Within r2SCAN on HSE06 geometries, As_N–As_N in alpha-gallium(III) nitride (charge +1, spin 1/2, about Cs symmetry, nucleus: Ga with 3 N at 1.92 to 1.93 Å and 1 As at 2.28 Å, 2.28 Å from the atom with the most spin, mean of 2 alike) is found to have a ⁶⁹Ga quadrupolar coupling constant CQ of 12.1 MHz and an integrated spin magnetization in the atom's Voronoi volume of 0.001 electrons.